Calculated properties

Within DFT-r2SCAN, Ru at the Cu position in stannite Cu2ZnGeSe4 [I-42m, no. 121] (site fraction 1/8) is found to have a substitution energy E_sub of 2.01 eV.
Within DFT-r2SCAN, LaY2Sc2 intermetallic [P4/mbm, no. 127] is found to have an average volume per atom of 31.5 A^3/atom.
Experimentally, undoped Cu2SiS3 (phase not stated) has a band gap of 2.56 eV. Se substituting for S (next to 3 Cu and 1 Si) in Cu2SiS3 [Cm] (1 in 18) was studied in evGW0@r2SCAN, where its computed largest eigenvalue gap in the neighborhood of the Fermi level equals 1.901 eV and its computed occupied-unoccupied gap equals 1.901 eV.
Within DFT-HSE06, a (10-10) film of TaCrGe (about 12 Å thick (on the ordered crystal's own axes)) (remark: doubtful) is found to have a vacuum work function of 4.26 eV.
Within SevenNet-l3i5 (machine-learned potential), a neutral Se vacancy (site 3 of 8) in cadmium zinc selenide (Cd5Zn3Se8) [P3m1, no. 156] (48-atom cell, chemical potentials of the pure elements) is found to have a defect formation enthalpy ΔHf of 2.83 eV.
Te substituting for I in BeZnI4 [C2] (1 in 24) was studied in r2SCAN+D4, where its total magnetic moment per cell equals 1 μ_B and its largest local magnetic moment (spin contribution) equals 0.388 μ_B.
copper gold telluride (CuAu2Te4) [C2/m, no. 12] was studied in DFT (LDA) (remark: doubtful: it includes the strain energy of another functional's geometry), where its formation energy equals -0.04 eV per atom.
Mn at the Ta position in tantalum sulfide (TaS2) [R-3m, no. 166] (site fraction 1/8) was studied in DFT-HSE06, where its electronic DOS in a window of about ±0.4 eV centered on the Fermi energy equals 0.338 states/eV per atom, its spin polarisation of the electronic states near the Fermi level equals 9.48 % and its largest local magnetic moment (spin contribution) equals 4.226 μ_B.
Zn substituting for In in Zr5InPb3 [P63/mcm] (1 in 4) was studied in PET-MAD-S 1.6 (machine-learned potential), where its substitution energy E_sub equals -0.22 eV.
calcium palladium nitride (Ca4PdN2) [Cmcm, no. 63] was studied in PET-OMAD-S (machine-learned potential), where its bulk modulus K equals 64 GPa.
A neutral Li vacancy in lithium calcium rhenium oxide (LiCa2ReO6) [C2/m, no. 12] (40-atom host supercell) was studied in DFT (LDA) (remark: doubtful: the moment doesn't fit the electron count, so bands are partly filled on this k-mesh), where its total magnetic moment per cell equals 0.843 μ_B and its largest local magnetic moment (spin contribution) equals 0.058 μ_B.
Within DFT-HSE06, a neutral Cu vacancy in silver copper vanadium telluride (Ag2CuVTe4) [P-42m, no. 111] (32-atom cell, chemical potentials of the pure elements) (remark: doubtful: it includes the strain energy of another functional's geometry) is found to have a defect formation enthalpy ΔHf of 1.18 eV.